First-principles data

r²SCAN+rVV10 run on clean (2 × 1) Si(001) surface, band of the scissor of GeH2 bonded to Ge (mixed with the scissor of GeH2 bonded to Ge and Si; one mode per cell) at the reacting site after the step Ge2H6(g) → Ge2H5* + H* (at neighbouring atoms of two dimers in one row (bare Si and bare Si)), simulation cell of 2.4 nm² (remark: not checked against measurements; this method's intensities are noisy on Si and Ge, and weak ones by twofold or more; the product may have lower forms) finished: infrared intensity (per cell, field normal to the surface) = 4.6 km/mol
DFT (PBEsol) run on AlN(10-10), with one NH2 on each top Al and one H on each top N, band of the rock of NH2 bonded to Al (3 modes per cell) at the reacting site after the step N-H* + MoO2Cl2 → N-MoO2Cl* + HCl, 0.9 nm² cell (remark: not checked against measurements; the product may have lower forms; less sure, as it couples to atoms that were held; rough, from few k-points) finished: infrared intensity (per cell, summed over both in-plane directions) = 280 km/mol
DFT (PBEsol) run on α-cristobalite SiO2(101) with 4.9 single silanols per nm², band of the bend of OH bonded to Hf and Si (one mode per cell) at the reacting site before the step O-HfCl3* + NH3 → O-HfCl2(NH2)* + HCl (earlier: HfCl4 binds at O-H and loses Cl as HCl), 1.6 nm² cell (remark: not checked against measurements) finished: infrared intensity (per cell, field normal to the surface) = 79 km/mol
rev-vdW-DF2 run on hydroxylated α-Al₂O₃(0001) with a bridging OH density of 15.3 nm⁻², band of the torsion of CH3 bonded to Si (3 modes per cell) at the reacting site after the step O-H* + SiMe2(NMe2)2 → O-SiMe2(NMe2)* + HNMe2, simulation cell of 1.4 nm² (remark: not checked against measurements; the product may have lower forms; less sure, as it couples to atoms that were held) finished: infrared intensity (per cell, field normal to the surface) = 11 km/mol
DFT (PBEsol) run on hydroxylated m-HfO₂(-111) with 2.3 terminal and 2.3 bridging OH groups per nm², band of the torsion of OH bonded to Hf (mixed with the Hf-O stretch of OH bonded to Hf; one mode per cell) at the reacting site before the step OH* + EtSH → SEt* + H2O, simulation cell of 1.3 nm² (remark: not checked against measurements; rough, from few k-points) finished: infrared intensity (per cell, summed over both in-plane directions) = 41 km/mol
rev-vdW-DF2 run on β-Si3N4(0001) with 6.0 NH2 and 6.0 NH per nm², band of the scissor of CH2 bonded to two C (one mode per cell) at the reacting site after the step N-H* + Si(nPr)Cl3 → N-Si(nPr)Cl2* + HCl, 1.5 nm² cell (remark: not checked against measurements; the product may have lower forms) finished: infrared intensity (per cell, field normal to the surface) = 0.4 km/mol